First-principles data

Q: What does DFT-PBE give for a sheet of Pb2SSe (remark: doubtful)?
A: The average electron effective mass is 0.16 m_0.

Q: What does optB86b-vdW give for Ag2TaNbO6 (silver tantalum niobium oxide) (R3) (+4.5% equibiaxial strain in (0001), other strain components zero)?
A: The average electron effective mass is 0.65 m_0.

Q: What does DFT-PBEsol give for SnGeSi6O16 (C2) (+2% biaxial strain in the (010) plane, other dimensions held)?
A: The average electron effective mass is 0.84 m_0.

When GaP (F-43m) is measured, the electron mass is 0.25 m_e (n-type, cyclotron mass, B along [100], pulsed-field cyclotron resonance).
Task: estimate the DFT-PBE result for GaP (gallium phosphide) (R-3m) (at a pressure of 8 GPa).
Answer: average electron effective mass 0.27 m_0